{"compound": "the aqueous cleavage of the Si-Si bond of Si(OSiH3)3-SiH3 (a cluster model of silicon under its native oxide) by OH⁻", "system": "3 further explicit waters, etchant at 1 mol/L, associative path", "method": "B3LYP-D4/C-PCM", "remark": "this method missed its lab check", "Gibbs free energy at 25 °C of the upper point relative to the lower point (points taken from the ωB97M-V barrier) [kJ mol⁻¹]": 49.1}
{"compound": "the aqueous cleavage of the B-N bond of B(NH2)(OH)-NHB(NH2)2 (a cluster model of boron nitride) by HF with H3O⁺", "system": "3 further explicit waters, etchant at 1 mol/L, its parts already together, associative path", "method": "B3LYP-D4/C-PCM", "remark": "this method missed its lab check; probably overstates the barrier, as another protonated group would leave first; rough, as its top isn't a saddle", "Gibbs free energy at 25 °C of the upper point relative to the lower point (points taken from the ωB97M-V barrier) [kJ mol⁻¹]": 68.2}